The (001) facet of Pb3Se2Te (space group Immm) (19.8 Å thick film) was studied in r2SCAN, where its surface energy equals 0.41 J/m2.
Within CHGNet 0.3.0 (machine-learned potential), the (001) facet of B20 NiSi (4.5 Å thick film) is found to have a surface energy of 0.71 J/m2.
The (10-10) facet of α-GaN (8.3 Å thick film) was studied in PET-OMAD-S+D3(BJ) (machine-learned potential), where its surface energy equals 2.13 J/m2.
Within r2SCAN+D4, the (110) facet of B2 KCl (space group Pm-3m) (7.9 Å thick film) (remark: doubtful: it includes the strain energy of another functional's geometry) is found to have a surface energy of 0.28 J/m2. Measurements on KCl (Fm-3m) find a mean surface energy of 0.11 J/m² (298 K).
Within PBEsol, the (001) facet of AlN (space group Fm-3m) (6.1 Å thick film) is found to have a surface energy of 1.55 J/m2.
Within PBEsol, the (11-20) facet of Ba2Ag2PBi (space group P-6m2) (4.7 Å thick film) is found to have a surface energy of 0.63 J/m2.
The (100) facet of AgLi3Cl3Br (space group I4mm) (7.8 Å thick film) was studied in PBEsol (remark: doubtful: it includes the strain energy of another functional's geometry), where its surface energy equals 0.24 J/m2.
Within MACE-MPA-0 (machine-learned potential), the (100) facet of ordered W0.5Mo0.5Si2 (space group C2/m) (12.2 Å thick film) is found to have a surface energy of 2.24 J/m2.
Within EAM (force field), the (0001) facet of α-Mg (7.7 Å thick film) is found to have a surface energy of 0.36 J/m2. Experiment gives Mg (P63/mmc) a mean surface energy of 0.79 J/m².
The (010) surface of Ta2O5 (space group Pmmn) (19.5 Å film) was studied in PBE (remark: doubtful: it includes the strain energy of another functional's geometry), where its surface energy equals 0.60 J/m2.
Within PET-OMat-S (machine-learned potential), the (100) facet of CoP2 (space group P21/c) (10.1 Å thick film) is found to have a surface energy of 1.00 J/m2.
Within LAK, the (11-20) facet of RbAsF6 (space group R-3) (7.6 Å thick film) (remark: doubtful: it includes the strain energy of another functional's geometry) is found to have a surface energy of 0.17 J/m2.